Computed values

Task: estimate the DFT-r2SCAN result for ZrSnSe2S2 in P-4 (at 1.5 GPa) (remark: doubtful).
Answer: hole mass (harmonic mean over directions) 1.114 m_e

Q: What does r2SCAN-L give for Pb₂H₆Zn in P2₁/c?
A: The hole mass (harmonic mean over directions) is 0.455 m_e.

Q: What does DFT-PBEsol give for ordered Ga₀.₅Al₀.₅P in P4̄m2 (at p = 2 GPa)?
A: The hole mass (harmonic mean over directions) is 0.290 m_e.

Q: What does r2SCAN+D3(BJ) give for C20H12Cl2N4O4 in Cc?
A: The hole mass (harmonic mean over directions) is 5.655 m_e.

Q: What does mBJ give for Sn3GeO8 in C222 (remark: doubtful)?
A: The hole mass (harmonic mean over directions) is 3.735 m_e.

Q: What does DFT-HSE06 give for Li3NbS2Se2 in Cmm2 (+1.6% biaxial strain in the (100) plane) (remark: doubtful)?
A: The hole mass (harmonic mean over directions) is 1.799 m_e.

Q: What does DFT (LDA) give for CsAgC2 in P42/mmc (remark: doubtful: it relaxed to a cell whose proportions differ from the given one's by over 8%)?
A: The hole mass (harmonic mean over directions) is 1.214 m_e.

Task: estimate the r2SCAN+D3(BJ) result for ordered Hf₀.₈Zr₀.₂S₁.₂Se₀.₈ in P3m1 (at p = 1 GPa).
Answer: hole mass (harmonic mean over directions) 0.340 m_e

Task: estimate the rVV10 result for C₅H₄O₃ in P2₁/c (at p = 6 GPa).
Answer: hole mass (harmonic mean over directions) 3.378 m_e

Q: What does rSCAN give for La₂S₂HF in P6̄m2?
A: The hole mass (harmonic mean over directions) is 1.033 m_e.

Task: estimate the DFT-PBEsol result for WZ gallium arsenide.
Answer: hole mass (harmonic mean over directions) 0.080 m_e
Measurements on GaAs (zincblende, F-43m) find a hole mass of 0.48 m_e (298 K).

Task: estimate the DFT-r2SCAN result for Pb₅Cd₃O₈ in Cm.
Answer: hole mass (harmonic mean over directions) 0.826 m_e